We ran DFT-HSE06 on Ti adatom on free-standing monolayer GaSe (remark: the same atoms are lower as another defect; such sites, shapes and spins missed their lab check) and found that its nearest-neighbor distance of the Ti atom (to Se) in the -1 charge state is 2.29 Å and its Bader charge of the Ti atom in charge state -1 is 1.30 e.
When Mo-substitutional Na in freestanding ML 2H-MoS2 is calculated with r²SCAN+rVV10 (remark: not checked against measurements), the neutral formation energy with elemental references body-centred cubic sodium and molybdenum is 5.56 eV.
When a N_i center in c-boron monoarsenide (at the lowest point of the migration energy curve) is calculated with DFT-PBEsol (remark: a rival form or path lies close; not checked against measurements), the algebraically smallest eigenvalue of P_ij, the elastic dipole tensor, in the -1 charge state with E_F at the valence-band edge (positive if the crystal expands) is 0.2 eV, the middle of the three eigenvalues of the elastic dipole P, charge state q = -1, Fermi level pinned at the VBM, P > 0 for expansion is 3.0 eV and the maximum eigenvalue of the elastic dipole tensor P_ij for q = -1 and E_F = E_VBM (positive = expansive) is 26.3 eV.
When a Ga atom (with a share of the trapped electrons; neighbours O at 1.92, 1.95 and 2.20 Å; nearest metal Ga at 2.81 Å; 1.52 Å from the defect) at an O vacancy holding one H (charge -1; as H on metal; the missing O was bonded to 1 In and 3 Ga; nearest metals Ga at 1.5 Å, Ga at 2.1 Å, Ga at 2.1 Å, In at 2.3 Å and In at 3.5 Å) in a-InGaO (In:Ga = 1:5) is calculated with DFT-r2SCAN (remark: a learned potential made the glass; metals trap two of the electrons, and in HSE06 such forms are almost never as stable as charge +1), the number of s electrons gained within the atom's sphere on introducing the defect is 0.20.
When oxygen interstitial in low-density a-InGaZnO4 with a density of 5.24 g cm⁻³ (E_F = E_CBM, μ_O = ½E(O2), peroxide site, bond lengths at q = 0: O(1)–Ga 1.89 Å, O(1)–Zn 2.11 Å, O(2)–Ga 1.93 Å, O(2)–Zn 2.18 Å) is calculated with DFT-r2SCAN (remark: a learned potential made the glass; not checked against measurements, and a related check on crystals missed; one site in one model), the formation energy at charge 0 is 0.63 eV and the formation energy at charge -2 is -1.29 eV.
We ran optB88-vdW//r²SCAN+rVV10 on methoxo(methyl)bis(methylcyclopentadienyl)hafnium adsorbed on a full inhibitor layer of butylphosphonic acid (bound by BuPO3H2 + OH* → PC4H10O3* + H2O; 3.3 per nm²), less one molecule per cell, on a-HfO2 (6.7 OH/nm²) (A = 1.19 nm² per cell) (remark: not checked against measurements; one patch of a glass that a learned potential made) and found that its molecular adsorption energy (negative if bound) is -1.40 eV.
When a Ge_Al center in α-aluminium oxide (R-3c) (charge -2, spin 1/2, about C3 symmetry, nucleus: Al with 6 O at 1.78 to 2.00 Å, 4.04 Å from the atom with the most spin, mean of 3 alike) is calculated with r²SCAN on HSE06 geometries (remark: this charge is never the stable one; the isotropic part lacks core polarization), the ²⁷Al isotropic hyperfine coupling constant is 2.84 MHz and the b(²⁷Al) = (A_∥ − A_iso)/2 is 0.37 MHz.
We ran PBEsol (partly with r²SCAN force constants) + T-matrix and Boltzmann transport on a Pt_Ga center in β-gallia (C2/m) (Ga(oct) site, q = +1, N_def = 1×10²⁶ m⁻³, 300 K, relaxation-time approx., no scattering by free electrons or holes) (remark: the same calculation in r2SCAN missed its lab check on dopants that give free carriers; the defect's scattering is probably a little low) and found that its frequency below which phonons carry 50% of the heat is 2.1 THz and its phonon mean free path (MFP) at which cumulative κ reaches 50% of the total is 70 nm.
We ran r²SCAN with HSE06 band edges on a W_i center in cassiterite (tin(IV) oxide) (μ_i = μ_i(pure element) for every species) (remark: a lower state may be missing; an unsure finite-size correction; not checked against measurements) and found that its ΔH_f (E_F = E_VBM + E_g/2) is -0.15 eV and its energetically most favorable charge state, Fermi level halfway between VBM and CBM is 4 e.
We ran ωB97M-V//ωB97X-D3(BJ) on the gas-phase dissociation WO2Me⁻ → WO2 + CH3⁻ (remark: not checked against measurements; spin-contaminated) and found that its fragmentation energy at 0 K is 5.36 eV.
We ran PW6B95-D3(BJ)//ωB97X-D3(BJ) on the reactant complex of the gas-phase ligand exchange Pt(acac)2 + Zn(C2H5)2 → Pt(C2H5)(acac) + Zn(C2H5)(acac) (singlet; acac: acetylacetonate) (remark: not checked against measurements) and found that its enthalpy at 298 K with respect to the infinitely separated reactants is -53.4 kJ mol⁻¹.
We ran transition-state theory on CCSD(T)//PBE0-D3(BJ) on the gas-phase reaction WO2HI → WO2 + HI (remark: not checked against measurements; the saddle lies below the separated products) and found that its log10 of the high-pressure-limit rate constant in s⁻¹ at 200 °C is -22.0, its log10 of the high-pressure-limit rate constant in s⁻¹ at 300 °C is -15.4 and its log10 of the high-pressure-limit rate constant in s⁻¹ at 400 °C is -11.1.
When the reaction CHC(CF3)O* + O* → CC(CF3)O* + OH* on Ru(0001) is calculated with optB88-vdW//rev-vdW-DF2 (remark: the same calculation in rev-vdW-DF2 missed its lab check), the activation energy E_a (reference: reactants adsorbed separately) is 1.63 eV.
When the gas-phase reaction [LuCl3]2 → 2 LuCl3 is calculated with a collision-limit estimate on PBE0-D3(BJ) (remark: not checked against measurements), the log10 of an upper bound on the high-pressure rate constant in s⁻¹ at 200 °C is -5.5, the log10 of an upper bound on the high-pressure rate constant in s⁻¹ at 300 °C is -1.2 and the log10 of an upper bound on the high-pressure rate constant in s⁻¹ at 400 °C is 1.7.
We ran r²SCAN with spin–orbit coupling + Boltzmann transport on LiPtGa2 (Fm-3m) (remark: the same calculation in r2SCAN missed its lab check) and found that its phonon-limited electron mean free path at 295 K, calculated as ρλ divided by the phonon-limited resistivity is 9.60 nm and its current-weighted electron mean free path at 295 K is 10.2 nm.
When gaseous SiOF2 (name: difluorooxosilicon) is calculated with ωB97M-V without VV10//ωB97X-D3(BJ) (remark: not checked against measurements), the isotropic static electronic polarizability is 3.93 Å³.
We ran DFT-r2SCAN on Mg-doped polar orthorhombic Hf0.5Zr0.5O2 (Pca2₁) with Mg on 3.12% of cation sites and charge-compensating vacancies on 1.56% of O sites ((001) film, -2% biaxial strain, Zr16Hf15MgO63 SQS cell, homogeneous polarization switching via Pbcm with O crossing the cation planes) (remark: the same calculation in r2SCAN+rVV10 missed its lab check; real films switch at far lower fields) and found that its intrinsic E_c from the steepest slope of the path (forward) is 17.9 MV/cm and its intrinsic E_c from the steepest slope of the path (backward) is 18.3 MV/cm.
We ran transition-state theory on rev-vdW-DF2//r²SCAN+rVV10 on the reaction SiH2* → Si* + H2(g) (elimination from an adsorbed fragment; the group's H leaves with one of its own H atoms) bridging neighbouring atoms of two dimers in one row (Si and Si) on otherwise clean Si(001)-(2×1) surface (A = 2.36 nm² per surface cell) (remark: not checked against measurements; the reference surface relaxed to a lower form) and found that its log10 of the rate constant in s⁻¹ at 400 °C is 0.4, its log10 of the rate constant in s⁻¹ at 600 °C is 3.4, its log10 of the rate constant in s⁻¹ at 800 °C is 5.4 and its log10 of the rate constant in s⁻¹ at 1000 °C is 6.7.
When a single W adatom on the W(100) surface is calculated with transition-state theory on r²SCAN+rVV10 (remark: this method missed its lab check on barriers; probably depends on the cell's size; the slab's magnetism may be an artefact; the prefactor is assumed, and may be tenfold off), the Γ_ex per path for adatom exchange with a surface atom at 25 °C is 1.3e-25 s⁻¹, the Γ_ex per path for adatom exchange with a surface atom at 100 °C is 4.1e-18 s⁻¹, the Γ_ex per path for adatom exchange with a surface atom at 250 °C is 1.4e-09 s⁻¹ and the Γ_ex per path for adatom exchange with a surface atom at 400 °C is 7.9e-05 s⁻¹.
We ran DFT-PBEsol on B2 AuCd (Pm-3m) (r2SCAN structure) (remark: the lattice has imaginary phonons at 295 K in one or more functionals) and found that its average Fermi velocity is 15.1 ×10⁵ m/s.
When CH3C(O)CHCCH2 on Mo(321) is calculated with rev-vdW-DF2, the shortest C–Mo bond length between adsorbate and surface is 2.19 Å, the shortest O–Mo bond length between adsorbate and surface is 2.10 Å, the r_max(C–C), adsorbate-internal bonds is 1.51 Å and the intra-adsorbate C–O bond length is 1.38 Å.
We ran harmonic transition-state theory on rev-vdW-DF2 on the reaction Hacac* → acac* + H* on Al/Co-terminated CoAl(110) (Hacac: acetylacetone (enol), acac: acetylacetonate) (remark: this method missed its lab check on barriers) and found that its log10(k_f/s⁻¹) at 200 °C is 12.1, its log10(k_f/s⁻¹) at 300 °C is 12.3, its log10(k_f/s⁻¹) at 400 °C is 12.4, its log10(k_rev/s⁻¹) at 300 °C, per site at unit coverages is 1.9 and its log10 of the reactive uptake coefficient per gas-surface collision at T = 300 °C is 0.0.
We ran rev-vdW-DF2 on r²SCAN+rVV10 geometries on one K atom on free-standing monolayer h-BN with a divacancy (remark: the same calculation in r2SCAN+rVV10 missed its lab check) and found that its binding energy at the most stable site, relative to the free atom (positive = bound) is 3.69 eV, its energy at the penetration transition state, referenced to the free atom is 0.95 eV, its energy relative to an adatom on the pristine sheet at its deepest site is -3.48 eV and its ΔE_TS for passing through the sheet (ref. adatom on pristine sheet) is 1.16 eV.
When a C atom (bonded to H, 2 C and Co; one of 2 alike) of intact adsorbed CoCp(CO)2 on bare NiSi(010), in the setting Pnma, whose b is the shortest axis (coverage 0.89 per nm²) is calculated with RPBE ΔSCF on r²SCAN+rVV10 geometries (remark: its lab check passed, but had no case like this; the thin slab distorts; the surface is metastable, as it has a lower form; partly dissociated, with a bond stretched by over 18%; a bond of the surface opens), the C 1s binding energy (referenced to the Fermi level, calibrated to one measured line) is 284.06 eV.
We ran harmonic transition-state theory on RPBE//rev-vdW-DF2 on CH* + O* → OH* + C* on the Ir(111) surface and found that its log10 of the forward rate constant in s⁻¹ at 200 °C, per site at unit coverages is -6.4, its log10 of the forward rate constant in s⁻¹ at 300 °C, per site at unit coverages is -2.9, its log10 of the forward rate constant in s⁻¹ at 400 °C, per site at unit coverages is -0.5 and its log10(k_rev/s⁻¹) at 300 °C, per site at unit coverages is 3.4.
We ran DFT (LDA) on perovskite SrTiO3 with 1 La for Sr and 1 Al for Ti in 4 formula units (lowest arrangement found, (001) film at -2% biaxial strain, space group P2, pseudocubic axes a ≤ b, single domain at 0 K and fixed strain) (remark: the same calculation in r2SCAN+rVV10 missed its lab check; for one orientation of the dopants; omits the quantum motion that keeps real SrTiO3 non-polar) and found that its out-of-plane differential permittivity averaged over fields from −1 to +1 MV/cm is 66.2, its field-induced polarization perpendicular to the film at 1 MV/cm, for the stiffer field polarity is 5.72 μC/cm2 and its energy density ∫E dP on charging to 1 MV/cm in the stiffer of the two out-of-plane directions is 2.78 J/cm³.
We ran a collision-limit estimate on PBE0-D3(BJ) on the gas-phase reaction TiFCl3 → TiFCl2 + Cl (remark: not checked against measurements) and found that its log10 of an upper bound on the high-pressure rate constant in s⁻¹ at 200 °C is -23.8, its log10 of an upper bound on the high-pressure rate constant in s⁻¹ at 300 °C is -16.6 and its log10 of an upper bound on the high-pressure rate constant in s⁻¹ at 400 °C is -11.6.
When an N vacancy near the interface of Si3N4 on the polar faces of GaN (1.4-Å depth in GaN relative to interface 1, (0001) (Ga-polar) GaN face adjoining Si3N4, bonded to 4 Ga atoms) is calculated with DFT-r2SCAN (remark: one site in one model; the same calculation in HSE06 missed its lab check), the defect effective U parameter centered on charge state +2 is -0.08 eV, the defect effective U parameter centered on charge state +1 is 2.50 eV and the defect effective U parameter centered on charge state 0 is 0.26 eV.
When polar orthorhombic (Pca21) HfO2 with Al on 6.25% of the cation sites and compensating vacancies on 1.56% of the O sites, with the dopants filling adjacent cation planes in turn, normal to the polar phase's b axis (no applied stress, Hf30Al2O63 supercell, polarization reversed uniformly by way of the tetragonal phase) is calculated with DFT (LDA) (remark: the same calculation in r2SCAN+rVV10 missed its lab check; real films switch at far lower fields), the intrinsic E_c from the steepest slope of the path (forward) is 11.1 MV/cm and the intrinsic E_c from the steepest slope of the path (backward) is 6.5 MV/cm.
We ran B2GP-PLYP-D3(BJ)//ωB97X-D3(BJ) on ion-pair production in the gas phase (e + VCl3I → VCl2I⁺ + Cl⁻ + e) (remark: not checked against measurements) and found that its 0 K thermochemical limit for the reaction is 8.39 eV.
When a Si atom (bonded to 2 O at 1.62 to 1.63 Å, 1 Si at 2.33 Å and 1 Ge at 2.33 Å; 0.6 Å into the Si0.75Ge0.25 from the Si0.75Ge0.25/SiO2 interface at the channel's upper face) in a stack of HfO2/SiO2 on Si0.75Ge0.25(001) pseudomorphically strained to Si is calculated with DFT-HSE06 (remark: one small model of the interface; the alloy is an ordered stand-in), the net charge on Si from ground-state IAO population analysis is 1.09 e.
When the gas-phase reaction Cu(hfac)(NCMe) → Cu(hfac) + MeCN (NCMe: acetonitrile, hfac: hexafluoroacetylacetonato) is calculated with ωB97M(2)//PBE0-D3(BJ) (remark: this method missed its lab check), the enthalpy of bond dissociation at 298 K is 146.7 kJ mol⁻¹.